Calculated properties

Crystal; Space group; Case; Method; Remark; Result
wurtzite AlN; P63mc; interstitial Mg, charge +2, no free-carrier scattering, 1e20 defects/cm³, averaged over directions; r²SCAN + T-matrix and Boltzmann transport; "this method missed its lab check on dopants that give free carriers; the defect's scattering is probably a little low"; "300 K lattice thermal conductivity with phonon MFPs boundary-limited to 20 nm 26.1 W/mK; 300 K lattice thermal conductivity with phonon MFPs boundary-limited to 100 nm 54.2 W/mK; 300 K lattice thermal conductivity with phonon MFPs boundary-limited to 1000 nm 106 W/mK"
bare monoclinic HfO2(001); -; "etch step *OH + *OH → *O + H2O(g) (H2O forming from OH and a neighbouring OH; once the site has reacted with 2 HBr), 1.06 nm² cell"; HSE06-D3(BJ)//r²SCAN+rVV10; "not checked against measurements; the initial surface may have a lower form; the product is barely a minimum; the surface is metastable, as it has a lower form"; ΔE to the adsorbed final state, prior to desorption 1.40 eV
a-In–Ga–Zn–O with cation ratio In:Ga:Zn = 2:1:1; -; "O atom (bonded to 3 In and 1 Zn; 3.56 Å from the defect) at an O vacancy holding one H (charge +1; as H on metal; the missing O was bonded to 2 In and 2 Zn; nearest metals Zn at 2.0 Å, In at 2.2 Å, In at 2.2 Å, Zn at 2.5 Å and Zn at 3.5 Å)"; r²SCAN; "not checked against measurements; a learned potential made the glass; without the cell's charged background, about 0.2 eV higher per unit of positive charge; with the core hole its sign may differ"; "initial-state oxygen 1s core-electron binding energy minus its mean value in the film without defects 0.62 eV; initial-state O 1s core-level binding energy shift relative to the same atom in the defect-free structure 0.11 eV"
Ru(0001) fully covered with fcc-site H; -; "C atom (in C6H19N2Si, which has no bond to the surface; bonded to 3 H and N; C-N 1.49 Å; one of 3 alike) of reacted SiMe2(NMe2)2 (turned into C6H19N2Si (with H from the slab, with no bond to the surface)), coverage 0.99 × 10¹⁴ cm⁻²"; r²SCAN ΔSCF on r²SCAN+rVV10 geometries; "not checked against measurements; other products may be lower; the hole is probably overscreened in this small cell; a charge-transfer final state, so the main line may lie higher"; "C 1s core-level shift relative to C bonded to 3 H and N in gas-phase SiMe2(NMe2)2 after adding the work function of the adsorbate-free surface 1.28 eV; final-state (screening) part of the C 1s shift (relative to C bonded to 3 H and N in gaseous SiMe2(NMe2)2, after adding the adsorbate-free surface's work function) -1.65 eV"